Simulation summary

the gas-phase ligand exchange WF6 + TiCl4 → WClF5 + TiCl3F; PBE0-D3(BJ)//ωB97X-D3(BJ) (remark: not checked against measurements); ΔH_r(T = 298 K) 12.9 kJ/mol
gas-phase reaction Al(C2H5)2(CH3O) → Al(C2H5)2 + CH3O; r²SCAN+rVV10//PBE0-D3(BJ) (remark: not checked against measurements); ΔH_r(T = 298 K) 457.8 kJ/mol
gas-phase reaction MoOF4 + Si(OH)3(Si(OH)3) → MoO(Si(OH)3)F3 + SiF(OH)3, second reactant: a molecular model of an oxygen vacancy, which is an Si-Si bond; surface modeled: silica; PW6B95-D3(BJ)//ωB97X-D3(BJ) (remark: not checked against measurements); ΔH_r(T = 298 K) -90.9 kJ/mol
gas-phase reaction SnH3(OEt) → SnH3(OH) + C2H4; PBE0-D3(BJ) (remark: not checked against measurements); 298 K reaction enthalpy 67.3 kJ/mol; ΔS_rxn at 298 K and 1 bar 157 J/(mol K)
the gas-phase reaction RhF3 + NH3 → RhF2(NH2) + HF; r²SCAN-D4//PBE0-D3(BJ) (remark: not checked against measurements; a ground state's spin is unsure); 298 K reaction enthalpy -42.2 kJ/mol
gas-phase reaction Al(CH3CH(CH3)O)(CH3)2 + SiH3NHSiH3 → Al(N(SiH3)2)(CH3)2 + CH3CH(CH3)OH, second reactant: a molecular model of an imide bridge; surface modeled: silicon nitride; ωB97M-V//ωB97X-D3(BJ) (remark: not checked against measurements); ΔH_r(T = 298 K) 31.0 kJ/mol; Gibbs free energy of reaction at 100 °C and 1 bar 35.6 kJ/mol; Gibbs free energy of reaction at 200 °C and 1 bar 35.7 kJ/mol; Gibbs free energy of reaction at 300 °C and 1 bar 35.6 kJ/mol; Gibbs free energy of reaction at 400 °C and 1 bar 35.3 kJ/mol
gas-phase reaction HfCpCl3 + cyclo[NHSiH2NHSiH2] → Hf(cyclo[NSiH2NHSiH2])CpCl2 + HCl, second reactant: a molecular model of a silazane ring of two Si; surface modeled: silicon nitride; r²SCAN-D4//ωB97X-D3(BJ) (remark: not checked against measurements; a structure keeps a stray imaginary mode); ΔH_r(T = 298 K) 58.3 kJ/mol
gas-phase abstraction Cu(acac)2 + OH → Cu(CH3C(O)CHC(CH2)O)(acac) + H2O, acac: acetylacetonate; ωB97M-V//ωB97X-D3(BJ) (remark: this method missed its lab check on transition metals' reaction enthalpies); ΔH_r(T = 298 K) -93.7 kJ/mol; Gibbs free energy of reaction at 100 °C and 1 bar -100.2 kJ/mol; Gibbs free energy of reaction at 200 °C and 1 bar -102.2 kJ/mol; Gibbs free energy of reaction at 300 °C and 1 bar -104.4 kJ/mol; Gibbs free energy of reaction at 400 °C and 1 bar -106.6 kJ/mol
the gas-phase reaction SnMe3(NiPr2) → SnMe3(NHiPr) + propene; PBE0-D3(BJ) (remark: not checked against measurements); 298 K reaction enthalpy 70.4 kJ/mol; ΔS_rxn at 298 K and 1 bar 195 J/(mol K)
gas-phase reaction Zn(iPr-amd)(C2H5) → Zn(iPr-amd) + C2H5, iPr-amd: N,N'-diisopropylacetamidinate; RPBE//PBE0-D3(BJ) (remark: not checked against measurements); ΔH_r(T = 298 K) 242.1 kJ/mol
the gas-phase reaction SiCl3OC(CH3)(CHC(CH3)(O)) → SiCl3OC(CH3)(CHCO) + CH3; RPBE//PBE0-D3(BJ) (remark: not checked against measurements); ΔH_r(T = 298 K) 312.6 kJ/mol
gas-phase reaction SiI3CH2CHCH2 → SiI2CHCHCH2 + HI; optB88-vdW//PBE0-D3(BJ) (remark: not checked against measurements); ΔH_r(T = 298 K) 254.6 kJ/mol
gas-phase reaction Al(CH3CH(CH2)CH3)2Cl → Al(CH3CH(CH2)CH3)Cl + CH3CH(CH2)CH3; r²SCAN+rVV10//PBE0-D3(BJ) (remark: not checked against measurements); ΔH_r(T = 298 K) 299.9 kJ/mol
vapor-phase conversion of Ti(CH₃)Cl₃ and Si₂H₆ into TiHCl₃ and CH₃SiH₂SiH₃ by exchange of ligands; CCSD(T)//ωB97X-D3(BJ) (remark: not checked against measurements); ΔH_r(T = 298 K) 23.4 kJ/mol
abstraction SnCl₄(g) + SiH₃(g) → SnCl₃(g) + SiH₃Cl(g); CCSD(T)//ωB97X-D3(BJ); ΔH_r(T = 298 K) -96.9 kJ/mol
gas-phase reaction MoH2(EtCp)2 → MoH(EtCp)2 + H; PBE0-D3(BJ) (remark: not checked against measurements); ΔH_r(T = 298 K) 268.5 kJ/mol; ΔS_rxn (298 K, 1 bar) 118 J/(mol K)
the gas-phase reaction AlH2(NEt2) → AlH3 + EtN=CHMe; ωB97M(2)//PBE0-D3(BJ) (remark: not checked against measurements); 298 K reaction enthalpy 167.5 kJ/mol
the gas-phase abstraction ZrF4 + H → ZrF3 + HF; ωB97M-V//ωB97X-D3(BJ) (remark: this method missed its lab check on transition metals' reaction enthalpies); ΔH_r(T = 298 K) 86.6 kJ/mol; Gibbs free energy of reaction at 100 °C and 1 bar 68.2 kJ/mol; Gibbs free energy of reaction at 200 °C and 1 bar 64.0 kJ/mol; Gibbs free energy of reaction at 300 °C and 1 bar 60.1 kJ/mol; Gibbs free energy of reaction at 400 °C and 1 bar 56.5 kJ/mol
oxygen atom transfer between Ni(CO)₃ and N₂O to give NiO(CO)₃ and N₂ in the gas phase; PBE0-D3(BJ)//ωB97X-D3(BJ) (remark: the same calculation in ωB97M-V missed its lab check on transition metals' reaction enthalpies; a species has a lower, rearranged form); ΔH_r(T = 298 K) 18.1 kJ/mol
the gas-phase reaction RuH2(CO)4 + NH3 → RuH(NH2)(CO)4 + H2; ωB97M(2)//PBE0-D3(BJ) (remark: not checked against measurements); 298 K reaction enthalpy 94.3 kJ/mol
gas-phase reaction SiHBr3 → SiBr3 + H; r²SCAN-D4//PBE0-D3(BJ) (remark: not checked against measurements); ΔH_r(T = 298 K) 347.3 kJ/mol
gas-phase reaction Ru(acac)2(CO)2 → Ru(acac)2(CO) + CO, acac: acetylacetonate; ωB97M(2)//PBE0-D3(BJ) (remark: the same calculation in ωB97M-V missed its lab check); ΔH_r(T = 298 K) 173.2 kJ/mol
gas-phase reaction N(CH3)3 → CH3N(CH2)CH3 + H; rev-vdW-DF2//PBE0-D3(BJ) (remark: not checked against measurements); ΔH_r(T = 298 K) 374.8 kJ/mol
gas-phase oxidative addition RhCp + SiH2Cl2 → RhH(SiHCl2)Cp; PW6B95-D3(BJ)//ωB97X-D3(BJ) (remark: the same calculation in ωB97M-V missed its lab check on transition metals' reaction enthalpies); ΔH_r(T = 298 K) -208.4 kJ/mol